Simulation summary

| Crystal | Symmetry | Theory | Magnetic moment [μ_B/atom] |
|---|---|---|---|
| UO₂(SeO₃) (uranyl selenite) | P2₁/m, No. 11 | r2SCAN+rVV10 | 0.00 |